Computed values

Compound & Space group & Theory & Remark & Result \\
\hline
β-Y5Mg24 & - & DFT (r2SCAN) & - & phonon cut-off frequency ν_max 287 cm-1; DOS-weighted average phonon frequency ω_av 168 cm-1; θ_D (from mean phonon frequency) 323 K; max. phononic bandgap width 28 cm-1; zero-point energy 31.3 meV/atom; constant-volume specific heat (Cv, 298 K) 0.662 J/g·K \\
stibioclaudetite (SbAsO3) & P21/c & r2SCAN+rVV10 & - & phonon cut-off frequency ν_max 812 cm-1; highest zone-center longitudinal optical phonon frequency 812 cm-1; DOS-weighted average phonon frequency ω_av 334 cm-1; θ_D (from mean phonon frequency) 641 K; max. phononic bandgap width 59 cm-1; zero-point energy 62.2 meV/atom \\
V3S4 & C2/m & DFT (r2SCAN) & may be too low, without LO-TO splitting & phonon cut-off frequency ν_max 398 cm-1 \\
BiInO3 & R-3 & DFT (r2SCAN) & - & phonon cut-off frequency ν_max 578 cm-1; highest zone-center longitudinal optical phonon frequency 578 cm-1; DOS-weighted average phonon frequency ω_av 270 cm-1; θ_D (from mean phonon frequency) 517 K; max. phononic bandgap width 0 cm-1; zero-point energy 50.1 meV/atom \\
Ca2CdTeO6 & P21/c & DFT (r2SCAN) & - & phonon cut-off frequency ν_max 728 cm-1; highest zone-center longitudinal optical phonon frequency 728 cm-1; DOS-weighted average phonon frequency ω_av 335 cm-1; θ_D (from mean phonon frequency) 642 K; max. phononic bandgap width 37 cm-1; zero-point energy 62.3 meV/atom \\
Ca5MgTe6 & C2/m & r2SCAN+rVV10 & - & phonon cut-off frequency ν_max 235 cm-1; highest zone-center longitudinal optical phonon frequency 235 cm-1; DOS-weighted average phonon frequency ω_av 126 cm-1; θ_D (from mean phonon frequency) 242 K; max. phononic bandgap width 12 cm-1; zero-point energy 23.4 meV/atom \\
Bi2MgO5 & Cmcm & DFT (r2SCAN) & has imaginary modes; may be too low, without LO-TO splitting & phonon cut-off frequency ν_max 582 cm-1 \\
ordered W0.5Mo0.5F3 & R-3 & r2SCAN+U & - & phonon cut-off frequency ν_max 629 cm-1; highest zone-center longitudinal optical phonon frequency 625 cm-1; DOS-weighted average phonon frequency ω_av 278 cm-1; θ_D (from mean phonon frequency) 533 K; max. phononic bandgap width 98 cm-1; zero-point energy 51.7 meV/atom \\
BaCr2(P2O7)2 & P-1 & r2SCAN+U & - & phonon cut-off frequency ν_max 1287 cm-1; highest zone-center longitudinal optical phonon frequency 1283 cm-1; DOS-weighted average phonon frequency ω_av 514 cm-1; θ_D (from mean phonon frequency) 987 K; max. phononic bandgap width 136 cm-1; zero-point energy 95.6 meV/atom \\
Tm2O2S & P-3m1 & DFT (r2SCAN) & - & phonon cut-off frequency ν_max 572 cm-1; highest zone-center longitudinal optical phonon frequency 571 cm-1; DOS-weighted average phonon frequency ω_av 282 cm-1; θ_D (from mean phonon frequency) 541 K; max. phononic bandgap width 0 cm-1; zero-point energy 52.4 meV/atom \\
Sm2O2(CN2) & P-3m1 & DFT (r2SCAN) & - & phonon cut-off frequency ν_max 2215 cm-1; highest zone-center longitudinal optical phonon frequency 2215 cm-1; DOS-weighted average phonon frequency ω_av 443 cm-1; θ_D (from mean phonon frequency) 849 K; max. phononic bandgap width 717 cm-1; zero-point energy 82.3 meV/atom \\
La3AlCrSe7 & P1 & r2SCAN+rVV10 & - & phonon cut-off frequency ν_max 403 cm-1; highest zone-center longitudinal optical phonon frequency 397 cm-1; DOS-weighted average phonon frequency ω_av 145 cm-1; θ_D (from mean phonon frequency) 278 K; max. phononic bandgap width 121 cm-1; zero-point energy 27.0 meV/atom \\
Ca2BiCrO6 & P21/m & r2SCAN+U & - & phonon cut-off frequency ν_max 669 cm-1; DOS-weighted average phonon frequency ω_av 323 cm-1; θ_D (from mean phonon frequency) 621 K; max. phononic bandgap width 0 cm-1; zero-point energy 60.2 meV/atom; constant-volume specific heat (Cv, 298 K) 0.457 J/g·K \\
RuP3 & P-1 & DFT (r2SCAN) & - & phonon cut-off frequency ν_max 537 cm-1; DOS-weighted average phonon frequency ω_av 325 cm-1; θ_D (from mean phonon frequency) 623 K; max. phononic bandgap width 0 cm-1; zero-point energy 60.4 meV/atom; constant-volume specific heat (Cv, 298 K) 0.415 J/g·K \\
NiSO4 & Cmcm & r2SCAN+U & - & phonon cut-off frequency ν_max 1272 cm-1; highest zone-center longitudinal optical phonon frequency 1272 cm-1; DOS-weighted average phonon frequency ω_av 510 cm-1; θ_D (from mean phonon frequency) 977 K; max. phononic bandgap width 259 cm-1; zero-point energy 94.8 meV/atom \\
C15 ZrMo2 & - & DFT (r2SCAN) & - & phonon cut-off frequency ν_max 320 cm-1; DOS-weighted average phonon frequency ω_av 177 cm-1; θ_D (from mean phonon frequency) 340 K; max. phononic bandgap width 0 cm-1; zero-point energy 32.9 meV/atom; constant-volume specific heat (Cv, 298 K) 0.248 J/g·K \\